Computed values

Ca3CoGaO6 (R-3c) by r²SCAN → theoretical band gap 2.55 eV
BeF2 (P63mc) by r²SCAN → electronic permittivity 1.55
3R-InSe by optB86b-vdW → volume 29.7 Å³/atom
LiNbS2 (R3m) by r²SCAN → static permittivity 15.4
DyCu2S2I (P-3m1) by r²SCAN → energy of formation -1.02 eV/atom
GdP5 (P21/m) by r²SCAN → energy of formation -0.64 eV/atom
BaPdSb (P-6m2) by GGA-PBEsol → resistivity at 300 K of a square wire 8 nm wide 36.0 μΩ cm
MgAg (I41/amd) by r²SCAN → energy of formation -0.17 eV/atom; vs measured: MgAg (Pm-3m): formation enthalpy -9.2 kcal/mol (298 K)
ZrCd (P4/mmm) by linear response in PBEsol → electron-phonon coupling λ 0.35
CsMnAs (P4/nmm) by HSE06 → theoretical least direct gap 1.63 eV
YZrSb (I4/mmm) by PBEsol, Reuss's bound at 300 K → Reuss bulk modulus at 300 K by PBEsol 84.7 GPa
Li3TlTiSe4 (P-43m) by r²SCAN+rVV10 → volume 28.0 Å³/atom
ZrTe5 (Cmcm) by r²SCAN+rVV10 → mean absorption of a small sphere in water from 400 to 700 nm 16.5 μm² per μm³
rhombohedral PbZrO3 (R3m) by GGA-PBEsol → largest longitudinal piezoelectric stress coefficient e 3.94 C/m², largest longitudinal piezoelectric strain coefficient d 37.7 pC/N, largest longitudinal piezoelectric voltage coefficient g 66.8 mV m/N, largest piezoelectric shear coefficient of any cut 84.0 pC/N, hydrostatic piezoelectric coefficient 10.1 pC/N, largest coupling k² of a plate's longitudinal thickness vibration 17.2 %
Bi2MgGeTe5 (P3m1) by r²SCAN → density 6.61 g/cm³, cohesive energy 2.75 eV/atom
Hg3Sb2OF6 (C2) by r²SCAN → energy above competing phases 71 meV/atom